compound & case & functional & remark & mean length of the stretching bonds [Å] & Cartesian force constant between the bond's two atoms (along the bond) [eV/Å²] & hydrogen-bond length from H to Cl [Å] \\
\hline
(101)-oriented alpha-cristobalite SiO$_2$ with 4.9 Q3 Si-OH surface sites per nm² & band of the O-H stretch of weakly hydrogen-bonded OH bonded to Si (the lower in wavenumber of 2 such; one mode per cell) at the reacting site after the step Mg-O-H* + HfCl4 → Mg-O-HfCl3* + HCl (earlier: MgCp2 binds at O-H and loses Cp as CpH, then H2O replaces the grafted group's Cp with OH, releasing CpH), simulation cell of 1.6 nm² & r2SCAN+rVV10 & the product may have lower forms & 0.968 & 46.3 & 2.33 \\